{"formula": "reaction Mo((CH3)3CN)2(N(CH3)2)2* → Mo(CH3C(CH2)(CH3)N)((CH3)3CN)(N(CH3)2)2* + H* on Mo(321) precovered with 5.4 Al per nm²", "case": "slab area 1.67 × 10⁻¹⁴ cm² per cell", "xc": "rev-vdW-DF2", "remark": "this method missed its lab check on clean surfaces' barriers", "activation barrier from the adsorbed reactant [eV]": 0.74, "energy of the transition state relative to the gas-phase reactant [eV]": -2.24}
{"formula": "COOH* dissociation to COH* + O* at the (111) surface of rhodium", "xc": "optB88-vdW//rev-vdW-DF2", "remark": "the same calculation in rev-vdW-DF2 missed its lab check", "activation barrier from the adsorbed reactant [eV]": 1.59}